1. SiO2(101) (α-cristobalite, 4.9 single silanols/nm²), reaction O-Ta(NMe2)4* + H2O2 → O-Ta(NMe2)3(OOH)* + HNMe2 (co-reactant's ligand exchange; following O-H* + Ta(NMe2)5 → O-Ta(NMe2)4* + HNMe2; the grafted Ta is bonded to one O of the surface), 1.63 nm² cell: rev-vdW-DF2//r²SCAN+rVV10 (remark: r2SCAN+rVV10 missed its lab check on barriers; a lower path may exist) barrier height ΔE‡ referenced to the adsorbed reactant state 0.34 eV, barrier height measured from the separated reactants -0.39 eV, reverse barrier from the adsorbed products 1.26 eV, effective barrier with desorption included (largest climb from any state to a later one along the reaction path) 1.20 eV
2. gold (111) surface, bare before adsorption, with 10.3 × 10¹⁴ Cl atoms/cm² adsorbed, reaction HCl(g) → Cl(surface) + 1/2 H2(g), 0.87 nm² cell: RPBE//r²SCAN+rVV10 (remark: r2SCAN+rVV10 missed its lab check; a rebuilt layer, which a real surface needn't reach) integral reaction energy at this coverage, averaged from zero coverage 0.50 eV